Simulation summary

Formula; Space group; Case; Theory; Remark; Defect formation energy [eV]
KBPO4F; Cc; Va_{P}[0], supercell size: 48 atoms, reference: pure elements; SevenNet-0 (machine-learned potential); -; 11.14
ZnCoLa; P31m; Ar_{i}[0], supercell size: 27 atoms, reference: pure elements; PET-OMAD-S (machine-learned potential); -; 2.00
CoNa4O4; P-1; Va_{Na}[0] (site 1 of 4), supercell size: 36 atoms, reference: pure elements; N12; "not the ground state; doubtful: it includes the strain energy of another functional's geometry"; 2.34
Hf10Ge7; P-31m; Va_{Hf}[0] (site 3 of 3), Ge-rich case, periodic cell with 34 atoms; GGA-PBEsol; -; 1.84
iridium bismuth oxide IrBiO4; P-1; neutral antisite Ir on the Bi sublattice, supercell size: 36 atoms, reference: pure elements; HSE06 hybrid DFT; doubtful: it includes the strain energy of another functional's geometry; 2.94
In7AlAs3Sb5; P3m1; neutral Sb interstitial, 48-atom cell, from the pure elements; PET-OMat-S (machine-learned potential); -; 1.97
HfTa4Nb2C7; C2/m; neutral Ta-on-Nb antisite, 28-atom cell, from the pure elements; r2SCAN+SOC; doubtful: it includes the strain energy of another functional's geometry; -0.08
Sn3Yb5; I4/mcm; C_{i}[0], Sn-rich case, periodic cell with 32 atoms; r2SCAN+D3(BJ); doubtful: it includes the strain energy of another functional's geometry; 0.63